First-principles data

La3NPSb (P21/m) was studied in SevenNet-l3i5 (machine-learned potential), where its formation enthalpy equals -1.42 eV/atom.
Te substituting for Se (site 2 of 4) in Hf4ZrS6Se4 (P3m1) (1 in 12) was studied in r2SCAN+D3(BJ), where its a-axis length equals 3.691 angstrom, its lattice parameter c equals 30.21 angstrom, its average bond length at the dopant site (3 nearest neighbors) equals 2.888 angstrom and its relative variation of the volume per atom equals 0.925 %.